First-principles data

Formula, Space group, System, Functional, Remark, Result
L12 VRh3, -, "(3 1 1) slab, 4.5 Å thick", PBEsol, -, workfunction 4.75 eV
Y2Sc5InN8, "C2/m, no. 12", "neutral vacant Sc site (VSc) (site 3 of 3), 32 atoms per supercell", HSE06, "doubtful: the moment doesn't fit the electron count, so bands are partly filled on this k-mesh", net spin magnetisation per cell 2 μB; maximum atom-resolved spin moment 0.488 μB